Task: estimate the GGA-PBEsol result for Mg$_2$SnGeN$_4$ in Pc (under uniaxial strain of +1% in the [001] direction).
Answer: direction-averaged hole mass m$_h$ (harmonic mean) 0.493 m_0, ΔE vs. the undeformed cell 0.685 meV per atom and uniaxial stress (tension positive) 1.820 GPa

Q: What does GGA-PBE give for KCrP$_2$O$_7$ in C2?
A: The calculated VBM–CBM gap is 1.97 eV.

Task: estimate the GGA-PBE result for Ba2OI2 in Cmmm (-2% uniaxial strain along [010]).
Answer: lattice parameter a 6.248 Å, length of lattice vector b 14.70 Å, unit cell dimension c 3.897 Å, ρ 5.053 g/cm3, mean nearest-neighbor separation 3.067 Å and smallest first-neighbour distance of barium 2.621 Å

Task: estimate the r²SCAN result for Si in Ia-3 (at 3 GPa) (remark: without LO-TO splitting).
Answer: maximum zone-center phonon frequency (no LO-TO splitting) 484 cm^-1
Experimentally, Si (Fd-3m) at ambient pressure has a highest zone-centre phonon of 520 cm⁻¹ (Raman scattering).

Q: What does AM05 give for SrCaCu2O4 in P4/mmm (-2% biaxial strain in the (110) plane)?
A: The cell volume per atom is 12.0 Å³/atom.

Q: What does GGA-PBEsol give for Si$_2$GeO$_6$ in C222 ((001) biaxial strain, ε = +0.75%)?
A: The ΔE vs. the undeformed cell is 0.477 meV per atom and the mean in-plane stress (negative in compression) is 0.863 GPa.

Q: What does GGA-PBE give for Lu2Mn2Ge3Si in Immm?
A: The ΔE$_f$ is -0.38 eV atom⁻¹.

Q: What does r²SCAN give for Co$_3$Ni$_4$Sn$_4$ in P3m1 (remark: doubtful: it includes the strain energy of another functional's geometry)?
A: The ΔE$_f$ is 0.06 eV atom⁻¹.

Task: estimate the optB86b-vdW result for V$_3$PdHg$_8$ in P4/mmm (remark: doubtful: it includes the strain energy of another functional's geometry).
Answer: ΔE$_f$ 0.26 eV atom⁻¹

Q: What does SevenNet-0 (machine-learned potential) give for Sn$_2$SSe in Pmm2 (under uniaxial strain of -0.75% in the [001] direction)?
A: The cell volume per atom is 26.9 Å³/atom.

Q: What does GGA-PBE give for In5Ga2P4As3 in R3m?
A: The calculated VBM–CBM gap is 0.00 eV.

Q: What does PBE+U give for BaCd2Cr6O12 in P-6?
A: The ΔE$_f$ is -2.21 eV atom⁻¹.